r2SCAN predicts that Mg3Pt in P63cm has an interband ε2 (0.5 eV) of 74, an interband ε2 (0.75 eV) of 42, an interband ε2 (1 eV) of 33, an interband ε2 (1.25 eV) of 21, an interband ε2 (1.5 eV) of 13 and an interband ε2 (2 eV) of 15.
r2SCAN+rVV10 shifted to the HSE06 gap gives C5H12ClN in P21/c an onset of direct absorption at 1 per μm of 5.93 eV, a calculated onset above band gap of 0.00 eV, an onset of direct absorption at 10 per μm of 5.95 eV, a direct absorption at 589 nm of 0.00 per μm and an efficiency of an ideal solar cell 0.5 μm thick by direct absorption of 0.0 %.
r2SCAN gives Cr₂CoPt₉ in #123 a largest spin moment within a sphere of 3.23 μB.
HSE06 gives LaCrMoO₆ in #163 a sizes of the largest moments within atomic spheres (Cr) of 2.43 μB.
r2SCAN predicts that La₈Co₂Ni in #8 has a mean Bader basin volume (La) of 31.5 Å³, a mean Bader basin volume (Co) of 25.9 Å³ and a mean Bader basin volume (Ni) of 25.5 Å³.
r2SCAN predicts that Sc₆TeSe₅ in #12 has a permittivity at 633 nm (ε1) of -3.8 and a permittivity at 633 nm (ε2) of 4.0.
r2SCAN gives ZrPd9In2 in P4/mmm a resistivity times mean free path along worst axis of 30.2 ×10⁻¹⁶ Ω m².
r2SCAN predicts that CaLa3Sn2 in Ibam has a mean Bader basin volume (Ca) of 16.5 Å³, a mean Bader basin volume (La) of 30.3 Å³ and a mean Bader basin volume (Sn) of 48.3 Å³.